According to DFT (r2SCAN), Ti2Ni2Cu2InGa [P-4m2, no. 115] (remark: metallic, and in good metals electrons carry most of the heat) has a bulk over shear modulus of 2.72, a longitudinal sound speed of 5.42 km/s, a transverse sound speed of 2.69 km/s, a mean sound speed of 3.02 km/s, a Debye temperature of 377 K and a minimum lattice thermal conductivity of 1.1 W/(m K).
At the DFT (r2SCAN) level, Pd9Al2Te [P4/mmm, no. 123] shows a mean Bader basin volume (Pd) of 16.6 Å³, a mean Bader basin volume (Al) of 7.5 Å³ and a mean Bader basin volume (Te) of 18.6 Å³.
According to r2SCAN+U, CrP2O7 [C2] has an electrons per atom (filled shells, Cr 3d) of 3.9, a band centre from the Fermi level (filled shells, Cr 3d) of -3.65 eV, an electrons per atom (filled shells, P 3p) of 1.1, a band centre from the Fermi level (filled shells, P 3p) of -6.16 eV, an electrons per atom (filled shells, O 2p) of 5.0 and a band centre from the Fermi level (filled shells, O 2p) of -3.74 eV.
At the DFT (r2SCAN) level, TaNb6Sb [Pm-3] shows a theoretical band gap with spin-orbit coupling of 0.00 eV.
According to r2SCAN+U, CuNiV4O12 [C2, no. 5] has an elastic constant (C11) of 137 GPa, an elastic constant (C12) of 58.9 GPa, an elastic constant (C13) of 52.3 GPa, an elastic constant (C22) of 103 GPa, an elastic constant (C23) of 46.7 GPa and an elastic constant (C33) of 117 GPa.
According to DFT (r2SCAN), HfZr4Zn3 [P4/mmm, no. 123] has a mean interband ε2 from 800 to 2500 nm of 35.
According to r2SCAN+U, CrMoF5 [P2_1/c, no. 14] has a gap slope with pressure of -78.5 meV/GPa, a theoretical gap slope with log volume of 2.45 eV, a theoretical least direct gap slope with log volume of 2.47 eV, a log moment slope with log volume of 0.06 and a hydrostatic bulk modulus of 31.2 GPa.
At the DFT (r2SCAN) level, Mn2Co4Ga2C [I4/mmm, no. 139] shows an electrons per atom (filled shells, Ga 4p) of 2.5, a band centre from the Fermi level (filled shells, Ga 4p) of -3.98 eV, an electrons per atom (filled shells, C 2p) of 3.5 and a band centre from the Fermi level (filled shells, C 2p) of -5.50 eV.